| Formula | Symmetry | System | Functional | Remark | Surface energy relative to the bulk and H2 molecules [J/m²] |
|---|---|---|---|---|---|
| 4H-Ge(0001) surface | #194 | 19.7 Å film, hydrogen-capped | GGA-PBE | doubtful: it includes the strain energy of another functional's geometry | 0.241 |
| diamond cubic Si(001) surface | - | 5.4 Å film, hydrogen-capped | r2SCAN+rVV10 | doubtful: it includes the strain energy of another functional's geometry | 0.603 |
| 3C-SiC | F-43m | (110) surface, 15.4 Å film, hydrogen-capped | rSCAN | doubtful: it includes the strain energy of another functional's geometry | -0.087 |
| GeSn(001) surface | #51 | 12.3 Å film, hydrogen-capped | MACE-MPA-0 (machine-learned potential) | - | 0.708 |